rhombohedral diantimony tritelluride (space group R-3m, rhombohedral), isolated sheet, 3 layers | PET-OMat-S+D3(BJ) (machine-learned potential) | cleaving energy: 0.4 J m-2